Computed values

We ran r2SCAN+rVV10 on a substrate-free HfO2 film 8 cation layers thick, cut parallel to the (011) plane of the monoclinic P21/c crystal (2 O replaced by 2 F apiece on each surface per 37 Å² cell) (remark: not checked against measurements) and found that its spacing between cation layers 1 and 2 (counted from the surface, mean of both faces) is 1.566 Å, its spacing between cation layers 2 and 3 (counted from the surface, mean of both faces) is 2.117 Å, its spacing between cation layers 3 and 4 (counted from the surface, mean of both faces) is 1.554 Å and its spacing between cation layers 4 and 5 (counted from the surface, mean of both faces) is 2.132 Å. When substitutional P on the Te site in freestanding 2H-MoTe2 monolayer is calculated with r2SCAN+rVV10 (remark: a lower bound, as the guest's own compounds aren't counted; not checked against measurements), the formation energy when neutral (Mo-rich, with P from black P) is 0.28 eV and the formation energy when neutral (Te-rich, with P from black P) is 0.61 eV. When the etch step (*Si)SiCl3 + HCl(g) → *SiH + SiCl4(g) (HCl breaking the last Si-Si back bond; once the site has reacted with 2 HCl) on H-terminated Si(100)-(2×1), one H per dimer atom (periodic surface cell, 1.18 nm² in area) is calculated with rev-vdW-DF2//r2SCAN+rVV10 (remark: not checked against measurements), the adsorption energy before reaction (negative if bound) is -0.17 eV. When Zr migration by the vacancy mechanism in zinc-blende GaAs (F-43m) (path: the lowest for long-range travel, on Ga's site, paired with a vacancy of Ga, charge -2) is calculated with r²SCAN (remark: a rival form or path lies close; this method missed its lab check), the migration barrier at a hydrostatic volume change of -1.5% is 2.097 eV, the migration barrier at a hydrostatic volume change of +1.5% is 1.980 eV, the migration barrier at -2% biaxial strain in the (001) plane in the most favourable orientation is 2.101 eV, the migration barrier at +2% biaxial strain in the (001) plane in the most favourable orientation is 1.873 eV, the migration barrier at -1% strain under uniaxial stress along [110] in the most favourable orientation is 2.050 eV and the migration barrier at +1% strain under uniaxial stress along [110] in the most favourable orientation is 1.991 eV.